When Mg2ZrSnO6 (magnesium zirconium tin oxide) in I4/m, #87 is calculated with DFT (PBEsol), the formation energy is -2.37 eV per atom.